Computed values

r2SCAN gives Sc5GaTe4 (space group I4/m) a K<sub>0</sub> of 64 GPa.

r2SCAN predicts that CeRu4B4 (space group I41/acd) has a K<sub>0</sub> of 261 GPa.

r2SCAN predicts that BaCoGa<sub>2</sub> (space group Cmcm) has a K<sub>0</sub> of 48 GPa.

r2SCAN predicts that NbNi<sub>12</sub>Sb<sub>3</sub> (space group P4/mmm) has a K<sub>0</sub> of 192 GPa.

r2SCAN gives Ba<sub>8</sub>Sn<sub>2</sub>Bi (space group C2/m) a K<sub>0</sub> of 17 GPa.

r2SCAN predicts that SrCa<sub>2</sub>S<sub>3</sub> (space group Immm) has a K<sub>0</sub> of 58 GPa.

r2SCAN predicts that Sr<sub>3</sub>Rh<sub>4</sub>Ga<sub>4</sub> (space group I-43m) has a K<sub>0</sub> of 92 GPa.

r2SCAN predicts that Yb<sub>5</sub>Pt<sub>3</sub> (space group P6<sub>3</sub>/mcm) has a K<sub>0</sub> of 68 GPa.

r2SCAN+rVV10 gives C7H6AgN5 (space group #14) a K<sub>0</sub> of 24 GPa.

r2SCAN gives Ca<sub>3</sub>HfRh<sub>4</sub> (space group P4/mmm) a K<sub>0</sub> of 94 GPa.

r2SCAN predicts that TiNiSb (space group F-43m) has a K<sub>0</sub> of 132 GPa.

r2SCAN+rVV10 gives VTe<sub>3</sub> (space group P2<sub>1</sub>/m) a K<sub>0</sub> of 21 GPa.